{"formula": "surface dissociation step CH3CH2CH3* + * → CH3CHCH3* + H* on N/Ti-terminated TiN(100)", "xc": "RPBE//rev-vdW-DF2", "E_TS − E(gas-phase reactant) [eV]": 2.01}
{"formula": "reaction C6H6* → cyclo[CCHCHCHCHCH]* + H* on Si-terminated C54-TiSi2(111) precovered with 18.4 Si per nm²", "case": "A = 1.36 nm²", "xc": "optB88-vdW//rev-vdW-DF2", "remark": "the same calculation in rev-vdW-DF2 missed its lab check on clean surfaces' barriers; the surface itself rearranges; the layer rearranges into a lower form than its reference; the layer is metastable; only an estimate, as no saddle converged", "E_TS − E(gas-phase reactant) [eV]": -0.13}
{"formula": "elementary step SiBr2(CH3)2* + * → SiBr(CH3)2* + Br* on Mo(110)", "xc": "RPBE//rev-vdW-DF2", "remark": "the barrier may be too low, as DFT didn't follow the whole path", "E_TS − E(gas-phase reactant) [eV]": 0.45}
{"formula": "reaction Ru(dmpd)2* → Ru(CH3C(CH)CHC(CH2)CH3)(dmpd)* + H* on Ru(0001) precovered with 3.8 NH per nm²", "case": "1.59 nm² cell, dmpd: 2,4-dimethylpentadienyl", "xc": "optB88-vdW//rev-vdW-DF2", "remark": "the same calculation in rev-vdW-DF2 missed its lab check on clean surfaces' barriers; the barrier may be too low, as DFT didn't follow the whole path; any barrier to entering the layer is left out", "E_TS − E(gas-phase reactant) [eV]": -0.04}
{"formula": "the reaction Al(hfac)(CH3)2* → Al(hfac)(CH3)* + CH3* on Rh(111)", "case": "hfac: hexafluoroacetylacetonate", "xc": "optB88-vdW//rev-vdW-DF2", "remark": "the same calculation in rev-vdW-DF2 missed its lab check; the barrier may be far too high, as the path may not begin at the reactant's lowest pose; the path may not begin at the reactant's pose", "E_TS − E(gas-phase reactant) [eV]": -2.27}
{"formula": "the reaction CH3CH2OH* → CH2CH2OH* + H* on Ir(111) precovered with 11.6 F per nm²", "case": "1.03 nm² cell", "xc": "r2SCAN+rVV10//rev-vdW-DF2", "remark": "the same calculation in rev-vdW-DF2 missed its lab check on clean surfaces' barriers; any barrier to entering the layer is left out", "E_TS − E(gas-phase reactant) [eV]": -2.09}
{"formula": "reaction Cu(dmap)2* → Cu(CH3N(CH3)CH2CH(CH2)O)(dmap)* + H* on Al-terminated θ-CuAl2(001) precovered with 15.9 Al per nm²", "case": "1.83 nm² cell, dmap: 1-dimethylamino-2-propoxide", "xc": "r2SCAN+rVV10//rev-vdW-DF2", "remark": "the same calculation in rev-vdW-DF2 missed its lab check on clean surfaces' barriers; the surface itself rearranges; only an estimate, as no saddle converged", "E_TS − E(gas-phase reactant) [eV]": -2.37, "ΔE_TS relative to the clean surface (gas-phase reference for both) [eV]": 0.73}
{"formula": "SiHBr3(ads) → SiBr3(ads) + H(ads) on Si-terminated TaSi2(10-12)", "xc": "RPBE//rev-vdW-DF2", "remark": "the saddle is mainly another motion than the bond's breaking", "E_TS − E(gas-phase reactant) [eV]": 0.44}
{"formula": "cleavage of hydrogen from surface-bound HCN, with CN and H both staying adsorbed, on tetragonal WSi2(112) terminated by silicon", "xc": "RPBE//rev-vdW-DF2", "E_TS − E(gas-phase reactant) [eV]": 0.28}
{"formula": "SiF3CH3(ads) → SiF2CH3(ads) + F(ads) on Si-terminated NiSi2(111)", "xc": "RPBE//rev-vdW-DF2", "E_TS − E(gas-phase reactant) [eV]": 1.60}
{"formula": "the reaction Ni(CO)4* → Ni(CO)3* + CO* on Al/Ni-terminated NiAl(110) precovered with 12.8 Al per nm²", "case": "0.94 nm² cell", "xc": "rev-vdW-DF2", "remark": "this method missed its lab check on clean surfaces' barriers; the saddle has no imaginary mode on a rigid slab; the surface itself rearranges", "E_TS − E(gas-phase reactant) [eV]": -0.25}
{"formula": "dissociation of SiI3OC(CH3)(CHC(CH3)(O))* into acac* and SiI3* on Ru/Si-terminated RuSi(110) (CsCl structure)", "case": "acac: acetylacetonate", "xc": "rev-vdW-DF2", "remark": "this method missed its lab check; it probably has a faster way to split; only an estimate, as no saddle converged", "E_TS − E(gas-phase reactant) [eV]": -1.12}
{"formula": "dissociation of cyclo[CH(SiH3)CHCHCHCH]* into cyclo[CH(SiH2)CHCHCHCH]* and H* on the Si-terminated (011) surface of MnP-type RhSi (axes b < a < c)", "xc": "rev-vdW-DF2", "remark": "this method missed its lab check; the barrier may be too low, as DFT didn't follow the whole path; it probably has a faster way to split", "E_TS − E(gas-phase reactant) [eV]": -1.72}
{"formula": "reaction C2H6* → 2 CH3* on Si-terminated tetragonal MoSi2(112)", "xc": "RPBE//rev-vdW-DF2", "E_TS − E(gas-phase reactant) [eV]": 2.19}
{"formula": "Si2H6(ads) → SiH3SiH2(ads) + H(ads) on Si-terminated Mo3Si(110)", "xc": "r2SCAN+rVV10//rev-vdW-DF2", "remark": "the same calculation in rev-vdW-DF2 missed its lab check; the barrier may be too low, as DFT didn't follow the whole path", "E_TS − E(gas-phase reactant) [eV]": -1.46}
{"formula": "the reaction AlFI2* → AlI2* + F* on Al/Co-terminated CoAl(110)", "xc": "optB88-vdW//rev-vdW-DF2", "remark": "the same calculation in rev-vdW-DF2 missed its lab check; the barrier may be too low, as DFT didn't follow the whole path", "E_TS − E(gas-phase reactant) [eV]": -1.55}
{"formula": "CH3NH2(ads) → CH3NH(ads) + H(ads) on Si-terminated NbSi2(10-12)", "xc": "r2SCAN+rVV10//rev-vdW-DF2", "remark": "the same calculation in rev-vdW-DF2 missed its lab check", "E_TS − E(gas-phase reactant) [eV]": -0.14}
{"formula": "surface dissociation step SiCl2F2* + * → SiClF2* + Cl* on Ni/Si-terminated NiSi(111)", "xc": "RPBE//rev-vdW-DF2", "E_TS − E(gas-phase reactant) [eV]": 0.92}
{"formula": "the reaction SiCl3N(C(CH3)(NCH3))(CH3)* → SiCl2N(C(CH3)(NCH3))(CH3)* + Cl* on Ni-terminated δ-Ni2Si(100) (axes b < a < c)", "xc": "optB88-vdW//rev-vdW-DF2", "remark": "the same calculation in rev-vdW-DF2 missed its lab check; DFT didn't follow the whole path", "E_TS − E(gas-phase reactant) [eV]": -1.20}